First-principles data

| Crystal | Symmetry | Case | Theory | Remark | Result |
|---|---|---|---|---|---|
| rhombohedral KNbO$_3$ | - | under biaxial strain of -3% in the (11$\bar{2}$0) plane | r2SCAN | - | ΔE vs. the undeformed cell 20.76 meV atom⁻¹; half-trace of the in-plane stress tensor (compression negative) -9.627 GPa |
| B2 NiMn | - | under uniaxial strain of +1% in the [001] direction | PET-OMat-S (machine-learned potential) | - | ΔE vs. the undeformed cell 0.185 meV atom⁻¹; σ (uniaxial, tension positive) 0.439 GPa |
| Cu2HgSnSe2S2 | Fmm2 | -0.8% biaxial strain in the (001) plane | r2SCAN | - | ΔE vs. the undeformed cell 0.676 meV atom⁻¹; half-trace of the in-plane stress tensor (compression negative) -0.535 GPa |
| beta-Mg$_2$Si | - | under uniaxial strain of +1.6% in the [111] direction | optB88-vdW | - | ΔE vs. the undeformed cell 1.777 meV atom⁻¹; σ (uniaxial, tension positive) 1.662 GPa |
| NaTiSe4 | P21/c | +3% biaxial strain in the (010) plane, other dimensions held | PET-MAD-S 1.6 (machine-learned potential) | - | ΔE vs. the undeformed cell 8.447 meV atom⁻¹; half-trace of the in-plane stress tensor (compression negative) 1.722 GPa |
| CuSiP$_2$ | I$\bar{4}$2d, #122 | -3.6% [100] uniaxial strain, lateral dimensions fixed | PET-OMAD-S (machine-learned potential) | - | ΔE vs. the undeformed cell 8.050 meV atom⁻¹; σ (uniaxial, tension positive) -4.157 GPa |
| Sr$_3$Ru$_2$O$_7$ | I4/mmm, #139 | under biaxial strain of -1.6% in the (001) plane | PBEsol | doubtful | ΔE vs. the undeformed cell -0.591 meV atom⁻¹; half-trace of the in-plane stress tensor (compression negative) -1.283 GPa |
| LiNbO3-type MgTiO3 | R3c | +2.25% uniaxial strain along [1-100] | rigid-ion Morse (force field) | - | ΔE vs. the undeformed cell 4.227 meV atom⁻¹; σ (uniaxial, tension positive) 5.806 GPa |
| Ni3Sn-type Ni$_3$In | - | under uniaxial strain of -1.6% in the [0001] direction | PET-OMat-S (machine-learned potential) | - | ΔE vs. the undeformed cell 2.201 meV atom⁻¹; σ (uniaxial, tension positive) -3.442 GPa |
| Ti3MoAl2 | P-3m1 | +1.5% uniaxial strain along [0001] | PBEsol | - | ΔE vs. the undeformed cell 2.644 meV atom⁻¹; σ (uniaxial, tension positive) 3.541 GPa |
| BaScB$_2$O$_6$ | R$\bar{3}$, #148 | under uniaxial strain of +1% in the [1$\bar{1}$00] direction | SevenNet-0 (machine-learned potential) | - | ΔE vs. the undeformed cell 0.381 meV atom⁻¹; σ (uniaxial, tension positive) 0.917 GPa |
| SiO$_2$ | Cc, #9 | biaxially strained by +1.5% in the (001) plane, cell otherwise fixed | MACE-MPA-0 (machine-learned potential) | - | ΔE vs. the undeformed cell 1.627 meV atom⁻¹; half-trace of the in-plane stress tensor (compression negative) 1.083 GPa |
| SnGe$_4$Si$_7$ | P3m1, #156 | under biaxial strain of +3% in the (0001) plane | r2SCAN | - | ΔE vs. the undeformed cell 22.11 meV atom⁻¹; half-trace of the in-plane stress tensor (compression negative) 5.194 GPa |
| ScGeSbSe$_4$ | R3m, #160 | under biaxial strain of +1.6% in the (0001) plane | r²SCAN+rVV10 | - | ΔE vs. the undeformed cell 3.850 meV atom⁻¹; half-trace of the in-plane stress tensor (compression negative) 1.522 GPa |
| Ga8Te3Se5 | P3m1 | +4.5% biaxial strain in the (0001) plane, other dimensions held | r²SCAN+D3(BJ) | - | ΔE vs. the undeformed cell 34.49 meV atom⁻¹; half-trace of the in-plane stress tensor (compression negative) 4.238 GPa |
| TaNb3As2P2 | Cm | +2.25% biaxial strain in the (001) plane | PBEsol | - | ΔE vs. the undeformed cell 13.96 meV atom⁻¹; half-trace of the in-plane stress tensor (compression negative) 6.394 GPa |
| C4H6N6O3 | C2/c | -1.2% biaxial strain in the (001) plane | rVV10 | - | ΔE vs. the undeformed cell 0.414 meV atom⁻¹; half-trace of the in-plane stress tensor (compression negative) -0.588 GPa |
| La$_6$AgAuO$_{12}$ | C2/m, #12 | under biaxial strain of -4.5% in the (001) plane | PBEsol | - | ΔE vs. the undeformed cell 53.89 meV atom⁻¹; half-trace of the in-plane stress tensor (compression negative) -12.91 GPa |
| In$_3$B$_2$As$_5$ | Imm2, #44 | under biaxial strain of +1.5% in the (100) plane | GAM | - | ΔE vs. the undeformed cell 4.463 meV atom⁻¹; half-trace of the in-plane stress tensor (compression negative) 2.142 GPa |
| YSc$_2$Pd$_3$ | P4/mmm, #123 | under biaxial strain of +1.6% in the (001) plane | r2SCAN | doubtful | ΔE vs. the undeformed cell 5.820 meV atom⁻¹ |
| In$_3$N$_2$Sb | P31m, #157 | under uniaxial strain of +2% in the [0001] direction | PET-OMAD-S (machine-learned potential) | - | ΔE vs. the undeformed cell 3.366 meV atom⁻¹; σ (uniaxial, tension positive) 2.460 GPa |
| Chevrel-phase Mo$_3$Te$_4$ | - | under uniaxial strain of +2% in the [0001] direction | PBEsol | - | ΔE vs. the undeformed cell 1.076 meV atom⁻¹; σ (uniaxial, tension positive) 0.730 GPa |
| Sn$_2$GeSeTe$_2$ | P3m1, #156 | under biaxial strain of -2% in the (0001) plane | PET-MAD-S 1.6 (machine-learned potential) | - | ΔE vs. the undeformed cell 3.863 meV atom⁻¹; half-trace of the in-plane stress tensor (compression negative) -1.021 GPa |
| Ga$_4$In$_3$P$_5$As$_2$ | R3m, #160 | under biaxial strain of -3% in the (0001) plane | r2SCAN | - | ΔE vs. the undeformed cell 21.95 meV atom⁻¹; half-trace of the in-plane stress tensor (compression negative) -5.258 GPa |